{"formula": "Au7AgIn2Sn2", "sg": "C2/m", "case": "Bi substituting for Sn, 1 in 4", "xc": "hybrid DFT (HSE06)", "remark": "doubtful", "energy of substitution [eV]": 0.10}
{"formula": "Ni2In3", "sg": "P-3m1", "case": "Sb substituting for Ni, 1 in 12", "xc": "DFT-LDA", "D(E) averaged from about 0.4 eV below to about 0.4 eV above E_F [states/eV per atom]": 0.326}
{"formula": "SrMgPd4Sn2", "sg": "R-3m", "case": "(11-20) surface, 9.0 Å film", "xc": "DFT (r2SCAN)", "WF [eV]": 3.96}
{"formula": "Cd₂Hg₂ZnSe₂S₃", "sg": "Cm, monoclinic", "xc": "MACE-MPA-0 (machine-learned potential)", "B_0 [GPa]": 47}
{"formula": "Ti5Si", "sg": "R32", "case": "neutral N interstitial, 24-atom cell", "xc": "DFT (PBEsol)", "D(E) averaged from about 0.4 eV below to about 0.4 eV above E_F [states/eV per atom]": 1.006}
{"formula": "Ca₈As₅S", "sg": "I-4, tetragonal", "case": "substitutional Al on the As site (site 2 of 2), 1 of 10 replaced", "xc": "hybrid DFT (HSE06)", "energy of substitution [eV]": 1.86}
{"formula": "Ni₅Ga₂Sb(100) surface", "sg": "I4/mmm, tetragonal", "case": "5.6 Å thin film", "xc": "DFT (r2SCAN)", "average distance from each atom to its closest neighbor [Å]": 2.431, "slab thickness d between the centres of the outermost atoms [Å]": 4.196, "minimum interatomic distance [Å]": 2.339}
{"formula": "Ga2Te5", "sg": "I4/m", "case": "Ta substituting for Te (3-fold site), 1 in 20", "xc": "PET-OMat-S (machine-learned potential)", "energy of substitution [eV]": 3.21}